Computed values

Within r2SCAN+rVV10, Ag_6 on TiN(111) with the next N plane completely substituted by F (lowest-energy 3D or upright configuration) (remark: an idealized termination) is found to have a shortest Ag-Ag distance in the cluster of 2.66 Å, a shortest adsorbate–F(surface) distance of 2.80 Å, an overall charge state of the cluster from Bader charge analysis of 0.22 e, a Hirshfeld net spin population N↑ − N↓ of the cluster of 0.0 Bohr magnetons and a cluster–support adhesion energy, E_adh (gas-phase cluster fixed in the adsorbed geometry as reference, positive for binding) of 1.00 eV.